When O trapped at a vacancy of N in TiAlN2 in I41/amd is calculated with PBEsol on rescaled r2SCAN geometries (remark: not checked against measurements), the log₁₀(N_vac/N_host) for a trapped O fraction of 0.5 at T = 100 °C is -81.9, the log₁₀(N_vac/N_host) for a trapped O fraction of 0.5 at T = 400 °C is -45.4 and the log₁₀(N_vac/N_host) for a trapped O fraction of 0.5 at T = 800 °C is -28.6. When the gas-phase dissociation BCl(OtBu) → B(OtBu) + Cl is calculated with CCSD(T)//ωB97X-D3(BJ) (remark: not checked against measurements), the energy required to break the bond at T = 0 K is 3.00 eV. We ran rev-vdW-DF2//PBE0-D3(BJ) on the gas-phase reaction Pt(acac)2 → Pt(acac) + acac (acac: acetylacetonate) (remark: not checked against measurements) and found that its reaction enthalpy Δ_rH at T = 298 K is 466.8 kJ/mol. When the gas-phase reaction CH3OH → CH3 + OH is calculated with CCSD(T)//PBE0-D3(BJ), the reaction enthalpy Δ_rH at T = 298 K is 379.4 kJ/mol. When a complex of a phosphorus dopant on a germanium site and a silicon vacancy in zinc blende Si₀.₅Ge₀.₅ in F4̄3m (an ordered alloy, charge 0, spin 1/2, about Cs symmetry, nucleus: Ge with 3 Si at 2.41 to 2.50 Å, 3.64 Å from the atom with the most spin, mean of 2 alike) is calculated with DD-PBE0 on HSE06 geometries, the local spin population from Voronoi analysis is 0.035 electrons. When a single Sb adatom on freestanding graphene with a divacancy passivated by 4 H atoms, one per edge atom is calculated with RPBE on r2SCAN+rVV10 geometries (remark: not checked against measurements), the energy barrier for passing through the monolayer from the landing site is 2.76 eV. We ran DFT-r2SCAN on the coherent twin boundary on (111) in ZnSe in F-43m (a rotation twin, with 2×10²⁰ free holes per cm³) (remark: not checked against measurements) and found that its planar fault energy is 9.3 mJ/m². We ran optB88-vdW//rev-vdW-DF2 on H loss from SiHI₂* to give SiI₂* and H* on Si-terminated C49-TiSi₂(021) (a axis shortest, b axis longest) (remark: the same calculation in rev-vdW-DF2 missed its lab check; the surface itself rearranges; a lower path, on which other bonds change too, may exist) and found that its activation energy (E_a) relative to the adsorbed reactant state is 0.48 eV. We ran RPBE ΔSCF on r2SCAN+rVV10 geometries on a C atom (in C2H5; bonded to 2 H and C, and to 2 Mo of the surface) of reacted GaEt3 (split into C4H10Ga (on O) and C2H5 (on Mo)) on 0.5 ML O(3-fold hollow)/Mo(110)-(2×1) (adsorbed at an areal density of 0.89/nm²) (remark: not checked against measurements; other products may be lower) and found that its core-level C 1s binding-energy shift (relative to C bonded to 2 H, C and Ga in gaseous GaEt3, after adding the adsorbate-free surface's work function) is -0.88 eV. When an O atom (bonded to 2 Si at 1.63 Å with an angle of 130°; 5.9 Å into the amorphous SiO2 from the interface) in a stack of amorphous Hf₀.₅Zr₀.₅O₂ on an amorphous SiO₂ substrate is calculated with PBEsol ΔSCF on HSE06 geometries (remark: atoms' shifts narrowly missed their lab check; one small model of the interface; includes this model's interface dipole), the O 1s binding energy shift relative to the average inside the amorphous Hf₀.₅Zr₀.₅O₂ is 1.95 eV, the O 1s binding energy shift without final-state screening, measured from the average line inside the amorphous Hf₀.₅Zr₀.₅O₂ is 0.22 eV and the final-state part of the O 1s CLS (vs. a-Hf₀.₅Zr₀.₅O₂ interior mean) is 1.73 eV. When D022 tantalum trialuminide in I4/mmm (Al3Ti-type structure) is calculated with DFT-r2SCAN (remark: not checked against measurements), the electron-phonon coupling strength λ is 0.120, the transport e-ph coupling strength in the a direction, λ_tr,a is 0.113, the transport electron-phonon coupling strength λ_tr for current along c is 0.138 and the logarithmic average phonon frequency ω_log is 28.0 meV. When the gas-phase dissociative electron attachment e⁻ + GeMeI3 → GeMeI2 + I⁻ is calculated with B2GP-PLYP-D3(BJ)//ωB97X-D3(BJ) (remark: not checked against measurements), the thermochemical reaction threshold ΔE(0 K) is -0.26 eV.